1. RbLiTiI6 [P312]: r²SCAN+rVV10 ⟨q_Bader⟩(Rb) 0.84 e, ⟨q_Bader⟩(Li) 0.90 e, ⟨q_Bader⟩(Ti) 1.76 e, ⟨q_Bader⟩(I) -0.58 e
2. C₂H₆N₂O₂ [No. 14]: r²SCAN+rVV10 effective mass of holes in a direction inclined at 7° to [101̄] 2.6 mₑ, b-axis hole effective mass 4.6 mₑ, effective mass of holes in a direction inclined at 13° to [101] 8.4 mₑ
3. Mg1 Se4 V2 [No. 12]: r2SCAN meta-GGA shortest V–Se bond length 2.47 angstrom, shortest Mg–Se bond length 2.70 angstrom
4. Gd1 In1 Pt2 [No. 194]: r2SCAN meta-GGA wavelength of the reflectance dip 410 nm, R at the reflectance dip 41 %
5. Fr1 Gd1 Te4 [No. 125]: r²SCAN+rVV10 effective hole mass parallel to the ab plane 0.32 mₑ
6. Ce1 Cs2 La2 S6 [No. 12]: r²SCAN+rVV10 shifted to the HSE06 gap refractive index in the long-wavelength limit 2.12, high-frequency dielectric constant 4.51, index of refraction at 589 nm 2.27, zero-frequency electronic birefringence Δn(0) 0.166, refractive-index anisotropy at 589 nm 0.243, threshold energy for direct absorption of 1 per micrometer 2.69 eV
7. C1 Si3 Tm5 [No. 193]: r2SCAN meta-GGA ⟨q_Bader⟩(Tm) 1.56 e, ⟨q_Bader⟩(Si) -1.92 e, ⟨q_Bader⟩(C) -2.06 e
8. Fe3 Si1 [No. 221]: r2SCAN meta-GGA bare intraband plasma frequency ħω_p 5.49 eV, lowest plasmon excitation energy 19.74 eV, LSPR quality factor −ε′/ε″ (λ = 633 nm) 0.18, solar absorptance of an opaque sample 39 %, visible transmittance T_vis at a film thickness of 10 nm 20 %, absorptive part ε_2 of the interband dielectric function averaged from 800 to 2500 nm 27
9. Mg3 Zn2 [No. 71]: r2SCAN meta-GGA 44 component of the elastic stiffness tensor in Voigt notation 23.5 GPa, 55 component of the elastic stiffness tensor in Voigt notation 31.2 GPa, 66 component of the elastic stiffness tensor in Voigt notation 38.6 GPa
10. Y6AlS5 [C2/m]: r2SCAN meta-GGA shear modulus 53.2 GPa, E 132 GPa, Poisson's ratio ν 0.24, calculated density 4.49 g cm⁻³, B 84.0 GPa, universal anisotropy factor A_U 0.92
11. Co1 F1 Na2 Te2 [No. 164]: r2SCAN meta-GGA electronic density of states at the Fermi level N(E_F) 0.15 per eV per atom
12. F5 Fr1 K2 Pd1 [No. 127]: r2SCAN meta-GGA average QTAIM atomic volume of Fr 36.5 Å^3, average QTAIM atomic volume of K 18.7 Å^3, average QTAIM atomic volume of Pd 19.1 Å^3, average QTAIM atomic volume of F 15.4 Å^3
13. Sr2Ni2In [Cmmm]: r2SCAN meta-GGA EFG V_zz (Sr) -5.78 ×10²¹ V/m², asymmetry parameter η of the Sr EFG tensor 0.83, magnitude of the Sr quadrupole coupling constant 42.6 MHz, highest NQR transition frequency for Sr 6.69 MHz, EFG V_zz (Ni) 1.13 ×10²¹ V/m², asymmetry parameter η of the Ni EFG tensor 0.66
14. Cr1 H6 K2 Li1 [No. 164]: r2SCAN meta-GGA conduction-band effective mass 1.20 mₑ
15. BaAl2Si2 [I4/mmm]: r2SCAN meta-GGA Ba 5d contribution to N(E_F) in states per eV per Ba atom 0.16, Al 3p contribution to N(E_F) in states per eV per Al atom 0.21, Si 3p contribution to N(E_F) in states per eV per Si atom 0.32
16. Cu2 Ni1 Se4 Sn1 [No. 1]: r2SCAN meta-GGA occupation n_5p per Sn atom 2.0, occupation n_4p per Se atom 4.7, selenium 4p band centre (filled states only, valence band top at zero) -3.75 eV
17. Mg1 Sr5 Zn4 [No. 123]: r2SCAN meta-GGA bulk modulus B 26 GPa
18. Al1 Au6 Zn1 [No. 139]: r2SCAN meta-GGA cell volume per atom 16.6 A^3/atom
19. As1 Cu2 Se2 Te1 [No. 36]: r2SCAN meta-GGA reflectivity (450 nm) 43 %, reflectivity (550 nm) 40 %, reflectivity (633 nm) 35 %, reflectivity (650 nm) 35 %
20. La3Zn2Al [P-3m1]: r2SCAN meta-GGA ρλ along the worst axis 21.1 ×10⁻¹⁶ Ω m²
21. Ba2CuMgMn2F14 [P-1]: r²SCAN+U 45 component of the elastic stiffness tensor in Voigt notation -0.3 GPa, 46 component of the elastic stiffness tensor in Voigt notation -2.2 GPa, 56 component of the elastic stiffness tensor in Voigt notation -2.2 GPa
22. Cu1 Gd2 S4 Tl1 [No. 63]: r2SCAN meta-GGA hole mass along the a-axis 0.71 mₑ, b-axis hole effective mass 0.96 mₑ, hole effective mass along the c axis 2.9 mₑ
23. KLi2SrH5 [P4/mmm]: r²SCAN + SOC spin-orbit-induced spin splitting in the valence band 0.00 meV, valence-band linear Rashba/Dresselhaus spin-splitting coefficient 0.00 eV Å, energy separation of the spin-split conduction bands 0.00 meV, conduction-band spin-splitting coefficient α 0.00 eV Å
24. N3 Ti1 Zr2 [No. 139]: r2SCAN meta-GGA average QTAIM atomic volume of Zr 11.0 Å^3, average QTAIM atomic volume of Ti 8.9 Å^3, average QTAIM atomic volume of N 12.4 Å^3